MnBeZn2O4 (I-42m), -2.4% uniaxial strain along [110], other dimensions held
functional: CAM-B3LYP
maximum local spin moment: 4.228 μB
strain-induced change in total energy: 5.161 meV atom⁻¹
uniaxial tensile stress (negative in compression): -6.517 GPa

A15 Ti3Pt
functional: PET-OMat-S (machine-learned potential)
min. optical phonon freq. at Γ (imag. as negative): 113.5 cm^-1

tetragonal AgMn2InTe4 (I-42m, no. 121), -1.5% biaxial strain in the (001) plane
functional: DFT (LDA)
computed bandgap: 1.06 eV

CdHg3Te4 (I-42m)
functional: DFT-PBEsol
min. optical phonon freq. at Γ (imag. as negative): 21.04 cm^-1

SrSn3Se4 (Pm-3m)
functional: DFT-r2SCAN
average volume per atom: 28.3 Å³ per atom

cubic K2HfWO6 (Fm-3m, no. 225)
functional: DFT-HSE06
computed direct band gap: 3.392 eV

tetragonal Zr4SeS3 (I4mm, no. 107)
functional: DFT-PBEsol
average volume per atom: 17.9 Å³ per atom

HgTe (F-43m), +3% uniaxial strain along [111]
functional: PET-OMat-S (machine-learned potential)
strain-induced change in total energy: 5.906 meV atom⁻¹
uniaxial tensile stress (negative in compression): 1.605 GPa

tetragonal YHfSb (P4/nmm, no. 129)
functional: r²SCAN+SOC
mean density of states in a window of roughly ±0.2 eV centred on EF: 0.754 states/eV per atom

cubic CuBC4N4 (P-43m, no. 215), +2.4% biaxial strain in the (111) plane
functional: N12
min. optical phonon freq. at Γ (imag. as negative): 101.2 cm^-1
⟨ε∞⟩: 2.910
zero-frequency electronic refractive index (directional average): 1.706
optical birefringence (extraordinary minus ordinary): -0.022

cubic Ta2CrRu (Fm-3m, no. 225)
functional: DFT (LDA)
average volume per atom: 14.6 Å³ per atom

tetragonal MnPb2 (I4/mcm, no. 140)
functional: DFT-HSE06
min. optical phonon freq. at Γ (imag. as negative): 31.74 cm^-1

orthorhombic BaCu2O3 (Cmmm, no. 65)
functional: DFT-r2SCAN
lattice constant a: 3.983 Å
b-axis length: 11.53 Å
c-axis lattice parameter: 3.899 Å
volumetric mass density: 5.793 g/cm3
average nearest-neighbour interatomic distance: 2.026 Å

orthorhombic SnGe (Cmc21, no. 36)
functional: DFT (LDA)
mean density of states in a window of roughly ±0.2 eV centred on EF: 0.517 states/eV per atom
mean Fermi velocity ⟨vF⟩: 8.237 10⁵ m/s

monoclinic MgAlBF8 (Cm, no. 8)
functional: PBEsol+D3(BJ)
average volume per atom: 12.0 Å³ per atom

tetragonal Ag2GaBSe4 (I-4, no. 82)
functional: PET-OMAD-S (machine-learned potential)
bulk modulus: 67 GPa